Computed values

* HfZrS4 (space group P-3m1), Sb substituting for Zr, 1 in 4: PBE+D3(BJ) (remark: doubtful: the moment doesn't fit the electron count, so bands are partly filled on this k-mesh) total spin magnetic moment of the cell 0.556 Bohr magnetons, largest atomic spin magnetic moment 0.074 Bohr magnetons
* Na₄O₈SSe (space group F222), neutral Naᵢ defect, 28-atom cell: BLYP total spin magnetic moment of the cell 1 Bohr magnetons, largest atomic spin magnetic moment 0.236 Bohr magnetons
* NaMnAs (sodium manganese arsenide) (space group P4/nmm), neutral Na_{As} defect, 24-atom cell: LDA total spin magnetic moment of the cell 0.000 Bohr magnetons, largest atomic spin magnetic moment 3.891 Bohr magnetons
* Li₂Na₂SeTe (space group R3m), neutral Vac_{Na} defect (next to 6 Li, 3 Se and 1 Te), 24-atom cell: PBE+D3(BJ) (remark: doubtful) total spin magnetic moment of the cell 0.479 Bohr magnetons, largest atomic spin magnetic moment 0.096 Bohr magnetons
* YSc₂InN₄ (yttrium scandium indium nitride) (space group R3m), neutral Vac_{Y} defect, 32-atom cell: BLYP (remark: doubtful) total spin magnetic moment of the cell 0.461 Bohr magnetons, largest atomic spin magnetic moment 0.183 Bohr magnetons
* BMgO₃Rb (space group P6₃/mmc), Ge_{B} defect, 1 in 6: PBEsol+D3 total spin magnetic moment of the cell 1 Bohr magnetons, largest atomic spin magnetic moment 0.439 Bohr magnetons
* S₂Se₂SnZr (space group P3m1), Nb_{Sn} defect, 1 in 4: SCAN (remark: doubtful: the moment doesn't fit the electron count, so bands are partly filled on this k-mesh) total spin magnetic moment of the cell 0.556 Bohr magnetons, largest atomic spin magnetic moment 0.324 Bohr magnetons
* GeN₈Si₅ (space group I4̄), neutral Vac_{Si} defect (site 2 of 2), 28-atom cell: RPBE total spin magnetic moment of the cell 4 Bohr magnetons, largest atomic spin magnetic moment 0.548 Bohr magnetons
* InGa3Te2S2 (space group P3m1), neutral Ga vacancy (site 2 of 3), 32-atom cell: PBE+D4 (remark: doubtful) total spin magnetic moment of the cell 0.494 Bohr magnetons, largest atomic spin magnetic moment 0.042 Bohr magnetons
* EuO (space group Fm-3m), neutral Eu vacancy, 32-atom cell: PBEsol total spin magnetic moment of the cell 102.9 Bohr magnetons, largest atomic spin magnetic moment 6.493 Bohr magnetons
* Ga4As3P (space group P-43m), neutral H interstitial, 32-atom cell: TASK total spin magnetic moment of the cell 1 Bohr magnetons, largest atomic spin magnetic moment 0.179 Bohr magnetons
* Hf₂TiS₆ (hafnium titanium sulfide) (space group P1̄), vanadium incorporated on the Ti sublattice, 1 in 4: HSE03 total spin magnetic moment of the cell 1 Bohr magnetons, largest atomic spin magnetic moment 1.061 Bohr magnetons